Calculated properties

GGA-PBEsol gives the (001) surface plane of Au-Sn compound Au5Sn4 [I4/m] (4.1 Å thick film) a vacuum work function of 4.31 eV.
HSE06 gives the (100) surface of Gd2Au2Sn [P4/mbm] (3.9 Å film) a vacuum work function of 3.65 eV.